Computed values

Task: estimate the r2SCAN ΔSCF on r2SCAN+rVV10 geometries result for a surface Ru atom (bonded to H and 9 Ru, and to O of the adsorbate; level with the adsorbate-free surface's top heavy atom) beside reacted O3 (split into H2O2 (with H2 from the slab, on Ru) and O (on Ru)) on H_fcc/Ru(0001) at θ_H = 1 (coverage 0.99 per nm²) (remark: other products may be lower).
Answer: Fermi-referenced Ru 3d5/2 XPS binding energy calibrated to a single measured peak 280.02 eV, Ru 3d5/2 chemical shift referenced to the substrate's own Ru 3d5/2 line 0.02 eV, initial-state contribution to the Ru 3d5/2 core-level shift relative to the substrate peak 0.07 eV and final-state (screening) contribution to the Ru 3d5/2 binding energy shift from the substrate line -0.05 eV

Task: estimate the RPBE ΔSCF on r2SCAN+rVV10 geometries result for a surface Ru atom (bonded to 6 Al and 4 Ru, and to O of the adsorbate; 0.1 Å above the adsorbate-free surface's top heavy atom; one of 2 alike) beside reacted N2O (split into N2 (on Ru) and O (on Al and Ru)) on bare RuAl(110) surface (coverage 1.00 per nm²) (remark: its lab check passed, but had no case like this; its calibration, in a metal, may not carry over; other products may be lower).
Answer: Fermi-referenced Ru 3d5/2 XPS binding energy calibrated to a single measured peak 279.07 eV